We ran HISS on Sc2CdGa2 [P4/mbm] and found that its K$_{0}$ is 83 GPa. We ran r²SCAN on orthorhombic MoPt$_{3}$ [Pmmm] and found that its K$_{0}$ is 286 GPa.